* B1 lead telluride, cell and ions relaxed in r2SCAN+rVV10: r2SCAN+rVV10 with independent particles and r2SCAN+rVV10's gap electronic permittivity 23.2 [experiment: electronic permittivity 32.8 (low temperature)]
* Pt$_{2}$Ho (Fd$\bar{3}$m, cubic): r2SCAN+D3 energy of formation -1.2 eV per atom
* zircon-type yttrium chromate(V): r2SCAN0 energy of formation -2.7 eV per atom
* orthorhombic copper cadmium germanium sulfide: DFT (LDA) energy of formation -0.5 eV per atom